ordered Hf$_{0.375}$Zr$_{0.5}$Ti$_{0.125}$N in P3m1 by DFT-PBEsol → bulk modulus B 271 GPa
Hf$_2$TiAl$_3$ in P6$_3$/mmc by MACE-MPA-0 (machine-learned potential) → average volume per atom 17.8 A^3/atom
Pd2GeO6, neutral O vacancy (next to 2 Ge and 1 Pd) in a sheet, 27-atom cell by DFT-PBEsol (remark: doubtful) → E$_{vac}$ − E$_{CBM}$ 6.20 eV
BaMgBiH in P3m1 by DFT-HSE06 → m$_e$* 0.24 m0